Formula, Space group, System, Functional, Result, observed
(010)-oriented AsPS4Sb4 surface, Cm, film thickness 3.9 Å, GGA-PBEsol, avg. NN distance rNN 2.428 Å; slab thickness between the outermost nuclei 4.939 Å; separation of the closest pair of atoms 2.352 Å, -
ZrS2, P21/c, -, GGA-PBEsol, calculated E_gap 0.48 eV, ZrS2 (P-3m1): band gap = 1.68 eV (n-type)
GeSi3Sn2, Imm2, -, GGA-PBEsol, bulk elastic modulus 67 GPa, -
LiBaF3, Pm-3m, "neutral F interstitial, 40-atom cell, from the pure elements", r²SCAN, energy of formation 1.56 eV, -
In4SSb4SeTe10, P1, -, DFT-LDA, calculated E_gap 0.00 eV, -
SSe3, Im-3m, -, GGA-PBEsol, enthalpy of formation 0.19 eV/atom, -
CN2Ti3, P-3m1, -, PET-MAD-S 1.6 (machine-learned potential), lowest zone-centre optic mode frequency (negative when imaginary) 173.5 cm⁻¹, -
CILa, C2/m, -, PBE+D3(BJ), enthalpy of formation -1.10 eV/atom, -